{"formula": "substitutional phosphorus on an nickel site in a-Ni60Nb40", "case": "average over sites", "xc": "PBEsol on r²SCAN geometries", "remark": "the same calculation in r2SCAN missed its lab check; a learned potential made the glass; some hops differ from the host atom's; only 2 sites gave a value; sites were chosen for an easy hop of the host's atom", "difference in vacancy-mediated diffusion activation energy from Ni self-diffusion, taken as barrier difference less vacancy binding energy [eV]": -0.25}
{"formula": "V on Ni's site in amorphous Ni55W45", "case": "mean over sites", "xc": "RPBE on r²SCAN geometries", "remark": "the same calculation in r2SCAN missed its lab check; a learned potential made the glass; only 1 site gave a value; sites were chosen for an easy hop of the host's atom", "difference in vacancy-mediated diffusion activation energy from Ni self-diffusion, taken as barrier difference less vacancy binding energy [eV]": -0.11}